Zn3MoN4 [I-42m, #121] was studied in r2SCANh, where its theoretical band-gap energy equals 2.69 eV. MnO(SO4)·H2O [C2, #5] was studied in DFT-r2SCAN, where its theoretical band-gap energy equals 1.74 eV. Na3LaSb2 [Pmn2_1, #31] was studied in DFT-HSE06, where its theoretical lowest direct bandgap equals 1.39 eV. Ba2PtH2 [I4/mmm] was studied in DFT-r2SCAN, where its heat of formation equals -0.64 eV atom⁻¹. Within DFT-PBE, Ta2WB5 [Cmcm] is found to have a volume per atom of 9.5 A^3/atom. Within DFT-r2SCAN, Mn3Fe2Ta2O12 [P1, #1] is found to have a theoretical band-gap energy of 0.55 eV. ZrPdAuSi2 [I-4m2, #119] was studied in DFT-PBE, where its volume per atom equals 16.7 A^3/atom. Within DFT-r2SCAN, TiCoB [Pmma, #51] is found to have a magnetic moment per atom of 0.00 μB per atom. Within DFT-HSE06, Li2ZnO2 [Fdd2] is found to have a theoretical lowest direct bandgap of 4.23 eV, a density ρ of 3.77 g/cm3 and an energy relative to competing phases of 42 meV per atom. Ar2AgVF6 [Fm-3m] was studied in DFT-r2SCAN, where its density ρ equals 3.64 g/cm3, its energy relative to competing phases equals 34 meV per atom and its atomization energy per atom equals 3.30 eV atom⁻¹. Tl2MnO3 [P1, #1] was studied in r2SCAN+U, where its heat of formation equals -1.26 eV atom⁻¹. MnRuBr5 [P1, #1] was studied in r2SCAN+U+rVV10, where its volume per atom equals 26.7 A^3/atom. Within DFT-PBE, TiMn [Pm-3m, #221] is found to have a heat of formation of -0.23 eV atom⁻¹. Within DFT-PBE, Cs2BaI4 [Fd-3m] is found to have a density ρ of 3.22 g/cm3, an energy relative to competing phases of 70 meV per atom and an atomization energy per atom of 2.84 eV atom⁻¹. When Cs2BaI4 (phase not stated) is measured, the density is 4.5 g/cm³ (Eu-doped). Be2Si [Fm-3m, #225] was studied in HSEsol, where its density ρ equals 2.11 g/cm3. NaSmO2 [I4_1/amd, #141] was studied in DFT-r2SCAN, where its volume per atom equals 14.7 A^3/atom. Within DFT-r2SCAN, CsLiMnTe2 [I-4m2] is found to have a maximum local magnetic moment of 4.35 μ_B, a magnetic polarization J of 0.00 T and a lowest energy among non-FM spin configurations, referenced to FM of -72.2 meV per magnetic atom. BaCuSi3 [I4mm] was studied in DFT-r2SCAN, where its volume per atom equals 19.4 A^3/atom. Within DFT-r2SCAN, NaAg3Se2 [C2/m, #12] is found to have a heat of formation of -0.43 eV atom⁻¹. SmMnCoSi2 [I-4m2, #119] was studied in DFT-PBEsol (remark: 4f moments left out), where its magnetic moment per atom equals 0.00 μB per atom. Within DFT-PBE, K2Mn2O3 [P4_2/nnm, #134] is found to have a maximum local magnetic moment of 3.19 μ_B, a magnetic polarization J of 0.00 T and a lowest energy among non-FM spin configurations, referenced to FM of -172 meV per magnetic atom. Pb2HfO4 [I4/mmm] was studied in DFT-HSE06, where its magnetic moment per atom equals 0.00 μB per atom. Within DFT-r2SCAN, NaNi3GaO5 [R3m] is found to have a heat of formation of -1.43 eV atom⁻¹. Within r2SCAN+U, Fe2GeO4F [C2/c, #15] is found to have a maximum local magnetic moment of 3.96 μ_B, a magnetic polarization J of 0.00 T and a lowest energy among non-FM spin configurations, referenced to FM of -17 meV per magnetic atom.